First-principles data

Within r2SCAN+rVV10, Ba4As2BrCl (P2/m) is found to have a mean net atomic charge of Ba from Bader analysis of 1.37 e, a mean net atomic charge of As from Bader analysis of -1.87 e, a mean net atomic charge of Br from Bader analysis of -0.85 e and a mean net atomic charge of Cl from Bader analysis of -0.88 e.